Q: What does DFT-LDA give for rhombohedral TlHF₂ (R-3m, no. 166)?
A: The shear modulus (Hill average) is 1.73 GPa, the Young's modulus (Hill average) is 5.11 GPa, the Poisson's ratio (Hill average) is 0.476, the longitudinal speed of sound in a polycrystal is 2.576 km/s and the transverse speed of sound in a polycrystal is 0.552 km/s.

Q: What does MACE-MPA-0 (machine-learned potential) give for trigonal WTeO₆ (P-3, no. 147)?
A: The shear modulus (Hill average) is 88.26 GPa, the Young's modulus (Hill average) is 189.0 GPa, the highest zone-centre vibration of the computed cell is 990.6 cm⁻¹, the energy relative to the R-3 order is -7.030 meV/atom, the Poisson's ratio (Hill average) is 0.071 and the longitudinal speed of sound in a polycrystal is 5.381 km/s.

Task: estimate the MACE-MPA-0 (machine-learned potential) result for monoclinic yttrium scandium aluminum nitride (Y₆ScAlN₈) (P2/m, no. 10).
Answer: shear modulus (Hill average) 102.8 GPa, Young's modulus (Hill average) 255.2 GPa, Poisson's ratio (Hill average) 0.242, longitudinal speed of sound in a polycrystal 7.428 km/s, transverse speed of sound in a polycrystal 4.335 km/s and elastic Debye temperature 599.5 K

Q: What does PET-OMat-S (machine-learned potential) give for orthorhombic intermetallic LaZn₄Ga₂ (Cmmm, no. 65)?
A: The shear modulus (Hill average) is 38.39 GPa, the Young's modulus (Hill average) is 97.12 GPa, the Poisson's ratio (Hill average) is 0.265, the longitudinal speed of sound in a polycrystal is 4.170 km/s, the transverse speed of sound in a polycrystal is 2.359 km/s and the elastic Debye temperature is 295.0 K.

Task: estimate the WC result for antiperovskite Sr3SnO (Pm-3m).
Answer: shear modulus (Hill average) 39.20 GPa, Young's modulus (Hill average) 93.04 GPa, elastic constant C11 97.48 GPa, elastic constant C12 25.53 GPa, elastic constant C44 41.50 GPa and Poisson's ratio (Hill average) 0.187

Q: What does PET-MAD-S 1.6 (machine-learned potential) give for Sc3IrRhGe (I4/mmm) (remark: doubtful: it relaxed to a cell whose proportions differ from the given one's by over 8%)?
A: The shear modulus (Hill average) is 26.89 GPa, the Young's modulus (Hill average) is 75.19 GPa, the elastic constant C11 is 181.5 GPa, the elastic constant C12 is 76.36 GPa, the elastic constant C13 is 113.8 GPa and the elastic constant C33 is 135.8 GPa.

Q: What does SevenNet-l3i5 (machine-learned potential) give for cubic lithium ruthenium carbide (LiRu₃C) (Pm-3m, no. 221) (constrained to the LiFe₃C lattice)?
A: The shear modulus (Hill average) is 156.4 GPa, the Young's modulus (Hill average) is 433.8 GPa, the elastic constant C11 is 1166 GPa, the elastic constant C12 is 376.5 GPa, the elastic constant C44 is 74.44 GPa and the Poisson's ratio (Hill average) is 0.387.

Task: estimate the PET-OMAD-S (machine-learned potential) result for trigonal Mg₃SSe₂ (P3m1, no. 156).
Answer: shear modulus (Hill average) 12.70 GPa, Young's modulus (Hill average) 35.04 GPa, elastic constant C11 66.49 GPa, elastic constant C12 42.77 GPa, elastic constant C13 36.87 GPa and elastic constant C33 69.47 GPa

Task: estimate the CHGNet 0.3.0 (machine-learned potential) result for orthorhombic barium iron copper oxide (Ba₃Fe₂CuO₈) (Pmmm, no. 47).
Answer: shear modulus (Hill average) 45.10 GPa, Young's modulus (Hill average) 117.1 GPa, Poisson's ratio (Hill average) 0.299, longitudinal speed of sound in a polycrystal 5.096 km/s, transverse speed of sound in a polycrystal 2.730 km/s and elastic Debye temperature 376.4 K

Q: What does PET-OMat-S (machine-learned potential) give for orthorhombic intermetallic ScPtAuCu (Pmmm, no. 47)?
A: The shear modulus (Hill average) is 23.14 GPa, the Young's modulus (Hill average) is 65.70 GPa, the Poisson's ratio (Hill average) is 0.420, the longitudinal speed of sound in a polycrystal is 3.618 km/s, the transverse speed of sound in a polycrystal is 1.346 km/s and the elastic Debye temperature is 179.5 K.

Q: What does PET-OMat-S (machine-learned potential) give for rhombohedral magnesium mercury zinc sulfide (Mg₃HgZn₃S₇) (R3m, no. 160)?
A: The shear modulus (Hill average) is 22.92 GPa, the Young's modulus (Hill average) is 60.82 GPa, the elastic constant C11 is 94.01 GPa, the elastic constant C12 is 41.20 GPa, the elastic constant C13 is 37.43 GPa and the elastic constant C33 is 106.2 GPa.

Task: estimate the PET-OMAD-S (machine-learned potential) result for hexagonal Mg₂CdBN₃ (P6₃/mmc, no. 194).
Answer: shear modulus (Hill average) 24.99 GPa, Young's modulus (Hill average) 69.28 GPa, elastic constant C11 145.8 GPa, elastic constant C12 101.8 GPa, elastic constant C13 48.03 GPa and elastic constant C33 224.3 GPa

Task: estimate the MACE-MPA-0 (machine-learned potential) result for orthorhombic potassium sodium niobium selenide (KNaNb₂Se₆) (Cmm2, no. 35).
Answer: shear modulus (Hill average) 10.29 GPa, Young's modulus (Hill average) 26.98 GPa, Poisson's ratio (Hill average) 0.311, longitudinal speed of sound in a polycrystal 2.910 km/s, transverse speed of sound in a polycrystal 1.524 km/s and elastic Debye temperature 169.1 K

Task: estimate the MACE-MPA-0 (machine-learned potential) result for orthorhombic ordered Nb₀.₂₅Ta₀.₇₅B (Pmm2, no. 25).
Answer: shear modulus (Hill average) 211.1 GPa, Young's modulus (Hill average) 525.9 GPa, Poisson's ratio (Hill average) 0.246, longitudinal speed of sound in a polycrystal 7.118 km/s, transverse speed of sound in a polycrystal 4.133 km/s and elastic Debye temperature 606.6 K

Task: estimate the PET-OMat-S (machine-learned potential) result for Hf2ScN (P63/mmc).
Answer: shear modulus (Hill average) 63.20 GPa, Young's modulus (Hill average) 159.6 GPa, elastic constant C11 222.6 GPa, elastic constant C12 70.78 GPa, elastic constant C13 50.70 GPa and elastic constant C33 218.6 GPa

Task: estimate the GGA-PBEsol result for cubic zirconium tin nitride (Zr₅SnN₈) (F-43m, no. 216).
Answer: shear modulus (Hill average) 91.06 GPa, Young's modulus (Hill average) 238.5 GPa, elastic constant C11 301.3 GPa, elastic constant C12 162.5 GPa and elastic constant C44 109.2 GPa

Task: estimate the PET-MAD-S 1.6 (machine-learned potential) result for monoclinic cadmium strontium oxide (CdSr₄O₅) (C2/m, no. 12).
Answer: shear modulus (Hill average) 50.21 GPa, Young's modulus (Hill average) 128.0 GPa, Poisson's ratio (Hill average) 0.274, longitudinal speed of sound in a polycrystal 5.397 km/s, transverse speed of sound in a polycrystal 3.010 km/s and elastic Debye temperature 393.8 K

Experiment gives LaF3 (P-3c1) a shear modulus of 46 GPa and a Young's modulus of 120 GPa.
Q: What does PET-OMat-S+D3(BJ) (machine-learned potential) give for LaF3 (P63/m)?
A: The shear modulus (Hill average) is 17.65 GPa, the Young's modulus (Hill average) is 47.35 GPa, the elastic constant C11 is 56.07 GPa, the elastic constant C12 is 44.43 GPa, the elastic constant C13 is 32.21 GPa and the elastic constant C33 is 136.0 GPa.

Task: estimate the MACE-MPA-0 (machine-learned potential) result for TiNbPd4 (C2/m).
Answer: shear modulus (Hill average) 54.82 GPa, Young's modulus (Hill average) 148.3 GPa, Poisson's ratio (Hill average) 0.352, longitudinal speed of sound in a polycrystal 4.915 km/s, transverse speed of sound in a polycrystal 2.348 km/s and elastic Debye temperature 313.5 K

Task: estimate the PET-OMat-S (machine-learned potential) result for tetragonal intermetallic SrPdPb₃ (I4mm, no. 107).
Answer: shear modulus (Hill average) 6.24 GPa, Young's modulus (Hill average) 17.86 GPa, elastic constant C11 55.44 GPa, elastic constant C12 35.78 GPa, elastic constant C13 37.09 GPa and elastic constant C33 56.66 GPa

Task: estimate the PET-OMat-S (machine-learned potential) result for orthorhombic vanadium chromium silicide (V₂CrSi₆) (C222, no. 21).
Answer: shear modulus (Hill average) 136.3 GPa, Young's modulus (Hill average) 327.2 GPa, Poisson's ratio (Hill average) 0.200, longitudinal speed of sound in a polycrystal 8.735 km/s, transverse speed of sound in a polycrystal 5.348 km/s and elastic Debye temperature 757.8 K

Task: estimate the MACE-MPA-0 (machine-learned potential) result for Ti2Nb2CrN5 (R-3m) (R-3m order with 43% unlike pairs).
Answer: shear modulus (Hill average) 122.2 GPa, Young's modulus (Hill average) 318.9 GPa, elastic constant C11 434.1 GPa, elastic constant C12 178.5 GPa, elastic constant C13 217.1 GPa and elastic constant C33 366.4 GPa

Q: What does PET-MAD-S 1.6 (machine-learned potential) give for orthorhombic tantalum niobium vanadium nitride (TaNb₂VN₄) (Pmm2, no. 25)?
A: The shear modulus (Hill average) is 220.0 GPa, the Young's modulus (Hill average) is 529.9 GPa, the Poisson's ratio (Hill average) is 0.205, the longitudinal speed of sound in a polycrystal is 7.891 km/s, the transverse speed of sound in a polycrystal is 4.809 km/s and the elastic Debye temperature is 725.9 K.

Q: What does GGA-PBEsol give for Fe5GaSi2 (I4/mmm)?
A: The shear modulus (Hill average) is 144.6 GPa, the Young's modulus (Hill average) is 364.0 GPa, the elastic constant C11 is 398.8 GPa, the elastic constant C12 is 183.1 GPa, the elastic constant C13 is 174.6 GPa and the elastic constant C33 is 403.1 GPa.

Task: estimate the GGA-PBEsol result for BiSO (I4/mmm).
Answer: shear modulus (Hill average) 17.95 GPa, Young's modulus (Hill average) 50.12 GPa, elastic constant C11 147.5 GPa, elastic constant C12 87.00 GPa and elastic constant C13 39.85 GPa

Q: What does PET-OMat-S (machine-learned potential) give for MgNiGa (I4mm)?
A: The shear modulus (Hill average) is 39.99 GPa, the Young's modulus (Hill average) is 102.9 GPa, the elastic constant C11 is 114.3 GPa, the elastic constant C12 is 82.46 GPa, the elastic constant C13 is 60.32 GPa and the elastic constant C33 is 97.67 GPa.

Task: estimate the PET-OMat-S (machine-learned potential) result for tetragonal Pb₂MgNSb (P4/mmm, no. 123).
Answer: shear modulus (Hill average) 26.28 GPa, Young's modulus (Hill average) 68.74 GPa, elastic constant C11 95.59 GPa, elastic constant C12 30.44 GPa, elastic constant C13 41.75 GPa and elastic constant C33 126.7 GPa

Task: estimate the PET-OMat-S (machine-learned potential) result for CrPt4AuP (P4/mmm).
Answer: shear modulus (Hill average) 54.12 GPa, Young's modulus (Hill average) 147.0 GPa, elastic constant C11 237.1 GPa, elastic constant C12 172.8 GPa, elastic constant C13 116.4 GPa and elastic constant C33 271.2 GPa

Q: What does PET-OMat-S (machine-learned potential) give for NbAu2 (Fd-3m)?
A: The shear modulus (Hill average) is 36.83 GPa, the Young's modulus (Hill average) is 102.0 GPa, the elastic constant C11 is 222.0 GPa, the elastic constant C12 is 109.6 GPa, the elastic constant C44 is 27.58 GPa and the Poisson's ratio (Hill average) is 0.384.

Q: What does MACE-MPA-0 (machine-learned potential) give for orthorhombic CuSbS (Pmn2₁, no. 31)?
A: The shear modulus (Hill average) is 21.18 GPa, the Young's modulus (Hill average) is 57.61 GPa, the Poisson's ratio (Hill average) is 0.360, the longitudinal speed of sound in a polycrystal is 3.988 km/s, the transverse speed of sound in a polycrystal is 1.865 km/s and the elastic Debye temperature is 231.2 K.

Task: estimate the PET-OMAD-S (machine-learned potential) result for orthorhombic sodium silver phosphide (Na₂AgP) (Cmcm, no. 63).
Answer: shear modulus (Hill average) 17.04 GPa, Young's modulus (Hill average) 43.45 GPa, Poisson's ratio (Hill average) 0.275, longitudinal speed of sound in a polycrystal 3.896 km/s, transverse speed of sound in a polycrystal 2.170 km/s and elastic Debye temperature 259.9 K

Task: estimate the MACE-MPA-0 (machine-learned potential) result for cubic intermetallic MnCo₂In (Fm-3m, no. 225).
Answer: shear modulus (Hill average) 65.67 GPa, Young's modulus (Hill average) 170.8 GPa, elastic constant C11 181.0 GPa, elastic constant C12 124.0 GPa, elastic constant C44 113.6 GPa and Poisson's ratio (Hill average) 0.301